Computed values

Calculations on the complex formed by interstitial O and C replacing Al (O_i–C_Al) in alpha-alumina [R-3c] (charge +1, atom: C with 4 O at 1.38 to 1.42 Å, part of the defect) with PBEsol ΔSCF on r2SCAN geometries (remark: such values missed their lab check; less sure, as charge may have moved towards the hole) yield a C 1s core-level shift with respect to C_Al in the +1 charge state of 0.30 eV. Calculations on a C atom (in C6H5S; bonded to H and 2 C, and to O of the surface) of reacted PhSH (split into C6H5S (on O and Ru) and H (on Ru)) on Ru(0001), with a quarter layer of O in hcp hollows (2×2) (coverage 0.99 per nm²) with PBEsol ΔSCF on r2SCAN+rVV10 geometries (remark: not checked against measurements; other products may be lower) yield a core-level C 1s binding-energy shift (relative to C bonded to H and 2 C in gaseous PhSH, 1.39 and 1.40 Å from its heavy neighbours, after adding the adsorbate-free surface's work function) of 0.62 eV. With r2SCAN ΔSCF on r2SCAN+rVV10 geometries, we obtain for a C atom (in C8H24N4Ta; bonded to 3 H and N; one of 8 alike) of the adsorbed product of the step Ta(NMe2)5 → Ta(NMe2)4* + NMe2* on bare amorphous InGaZnO4 (coverage 0.86 per nm²) (remark: not checked against measurements; one small patch, and a learned potential made the glass; the product may have lower forms) a core-level C 1s binding-energy shift (relative to C bonded to 3 H and N in gaseous Ta(NMe2)5) of 0.48 eV, an initial-state part of the C 1s shift (relative to C bonded to 3 H and N in gaseous Ta(NMe2)5) of 1.63 eV and a final-state (screening) part of the C 1s shift (relative to C bonded to 3 H and N in gaseous Ta(NMe2)5) of -1.15 eV. Calculations on a C atom (in CH3; bonded to 3 H, and to 3 Co of the surface; one of 2 alike) of reacted GaMe3 (split into CH3Ga (on Co) and 2 × CH3 (on Co)) on bare (0001)-oriented cobalt surface (coverage 1.19 per nm²) with r2SCAN ΔSCF on r2SCAN+rVV10 geometries (remark: not checked against measurements; other products may be lower) yield a ΔBE(C 1s) vs. C bonded to 3 H and Ga in GaMe3(g) (adsorbate-free surface work function added) of -0.70 eV, an initial-state part of the C 1s shift (relative to C bonded to 3 H and Ga in gaseous GaMe3, after adding the adsorbate-free surface's work function) of 2.34 eV and a final-state (screening) part of the C 1s shift (relative to C bonded to 3 H and Ga in gaseous GaMe3, after adding the adsorbate-free surface's work function) of -3.04 eV.